crystal	space group	system	method	remark	isotropic ²⁹Si hyperfine coupling a [MHz]	axial ²⁹Si hyperfine coupling b (A∥ = a + 2b) [MHz]
4H-SiC	P6_3mc	C-site B, 4H polytype, charge +1, spin 1, on the quasi-cubic site of C, about Cs symmetry, nucleus: Si with 4 C at 1.88 to 1.90 Å, 4.77 Å from the atom with the most spin, mean of 2 alike	PBEsol on HSE06 geometries	the ground state is unsure; the isotropic part lacks core polarization	2.78	-1.44
α-quartz SiO2	-	pair made of Si-site Ga and Si-site B, charge -1, spin 1/2, about C1 symmetry, nucleus: Si with 4 O at 1.60 to 1.62 Å, 3.56 Å from the atom with the most spin	DD-PBE0 on HSE06 geometries	the isotropic part lacks core polarization	0.97	-0.46